LaAuBi2 (P4/nmm) / HSE06 hybrid DFT / theoretical VBM–CBM gap: 0.00 eV
MgCdSe2 (P-4m2) / HSE06 hybrid DFT / theoretical VBM–CBM gap: 2.44 eV
ScAl7N8 (Cm) / HSE06 hybrid DFT / theoretical VBM–CBM gap: 5.35 eV
InSiTe3 (P-31m) / DD-r2SCANH with spin-orbit coupling / theoretical VBM–CBM gap: 0.91 eV